First-principles data

## InGaZnO4 in P2/m, vacancy–silicon complex (v_In–Si_Ga), with its cations ordered, on the In site with 6 O neighbours at a mean 2.19 Å, net spin 1 μB at charge -1 and 0 μB at charge -2
DD-r²SCAN results
remark: from an extrapolated curve; such barriers missed their lab check, and real ones can be far lower
classical capture barrier from the configuration-coordinate curves (hole capture at charge -2): 0.14 eV

## baddeleyite-type HfO2, vacancy–aluminum complex (v_O–Al_Hf), on the O site with 3 Hf neighbours at a mean 2.08 Å, net spin 1 μB at charge 0 and 0 μB at charge -1, in a metastable form at charge -1
DFT-r2SCAN results
remark: the host also self-traps holes; such barriers missed their lab check, and real ones can be far lower
classical capture barrier from the configuration-coordinate curves (hole capture at charge -1): 2.05 eV

## wurtzite GaN, nitrogen–indium complex (N_i–In_Ga), net spin 1 μB at charge +2 and 2 μB at charge +1
DFT-HSE06 results
remark: the pair isn't bound at some charges; such barriers missed their lab check, and real ones can be far lower
classical capture barrier from the configuration-coordinate curves (electron capture at charge +2): 0.63 eV
Marcus capture barrier (electron capture at charge +2): 0.95 eV
classical capture barrier from the configuration-coordinate curves (hole capture at charge +1): 0.05 eV
Marcus capture barrier (hole capture at charge +1): 0.06 eV

## corundum (Al2O3), vacancy–nitrogen complex (v_O–N_O), net spin 1 μB at charge +2 and 0 μB at charge +1, in a metastable form at charge +1
DFT-HSE06 results
remark: such barriers missed their lab check, and real ones can be far lower
classical capture barrier from the configuration-coordinate curves (hole capture at charge +1): 0.04 eV
Marcus capture barrier (hole capture at charge +1): 0.03 eV